Calculated properties

barium magnesium carbonate (R-3m, no. 166) / HSE06 / calculated bandgap energy: 6.0 eV
Cu3PSe3S (Cm) / HSE06 / calculated lowest direct bandgap: 1.26 eV / calculated energy gap including spin-orbit interaction: 1.11 eV
Pd8Pt2Bi (C2/m) / r2SCAN / nearest-neighbour spacing d(Pd–Pd): 2.74 Å / d_NN(Pd–Pt): 2.75 Å / d_NN(Pd–Bi): 2.83 Å
Mn4Cu2Ga2N (P4/mmm) / r2SCAN / V_zz at the Cu nucleus: -2.29 ×10²¹ V/m² / asymmetry parameter η of the Cu EFG tensor: 0.34 / Cu NQCC (absolute value): 12.2 MHz / highest pure quadrupole resonance frequency of copper: 6.20 MHz / V_zz at the Ga nucleus: 3.03 ×10²¹ V/m² / asymmetry parameter η of the Ga EFG tensor: 0.54
Th(SO4)(OH)2 (Pnma) / r2SCAN / n(Th 6d) per atom summed over filled states: 1.3 / occupied Th 6d band centre relative to the VBM: -3.51 eV / n(Th 5f) per atom summed over filled states: 0.5 / occupied Th 5f band centre relative to the VBM: -2.10 eV / n(H 1s) per atom summed over filled states: 0.3 / occupied H 1s band centre relative to the VBM: -4.89 eV
F8MgSrZn2 (Cmmm, no. 65) / r2SCAN / conduction-band effective mass: 0.54 m₀
Hf3Pd2Zn4 (C2/m, no. 12) / r2SCAN / interband ε_2 at 3 eV: 11 / interband ε_2 at 5 eV: 7.6
Sr2ZnBiAs (Cmc21) / r2SCAN shifted to the HSE06 gap+SOC / refractive index n along [100] at λ = 589 nm: 3.86 / refractive index along the b axis at 589 nm: 3.80 / refractive index along the c axis at 589 nm: 3.95